Computed values

compound	case	functional	remark	result
PSG with a cation fraction P/(P + Si) of 1/9 (model Si32P4O74)	reaction Si-O + HBr → Si-Br + H-O of one molecule with one Si-O bond, one site chosen for a low-lying TS, d(Si–O) = 1.63 Å, ∠Si–O–Si = 127°, 4 O on the attacked Si, 2 Si on the leaving O	r2SCAN+rVV10	the glass is a bond-switching model	zero-point correction ΔE_ZPE for the intact molecule adjacent to the bond before reaction (vs. isolated molecule and pristine glass) 0.05 eV; zero-point contribution to the energy of reaction (referenced to the isolated molecule and pristine glass) 0.13 eV
single Ga atom on free-standing ML h-BN with an B-rich 5-7 tilt grain boundary (B-B bonds, misorientation 21.8°)	landing site for approach from below	r2SCAN+rVV10	this method missed its lab check	Δz from the sheet mid-plane (positive upward) -2.11 Å
the gas-phase dissociative ionization e⁻ + APTES → CH3CH2OSi(O)(OCH2CH3)CH2CH2CH2NH2⁺ (rearranged) + C2H5 + 2 e⁻	parent molecule: (3-aminopropyl)triethoxysilane	ωB97M-V//ωB97X-D3(BJ)	not checked against measurements	thermochemical threshold at 0 K 7.97 eV
SiCl3CH3 adsorbed on the Si-terminated NiSi2(111) surface	-	rev-vdW-DF2	this method missed its lab check on binding energies	adsorption free energy in the harmonic approximation at 200 °C and 10 Pa 0.80 eV; adsorption free energy in the harmonic approximation at 300 °C and 10 Pa 1.03 eV; adsorption free energy in the harmonic approximation at 400 °C and 10 Pa 1.27 eV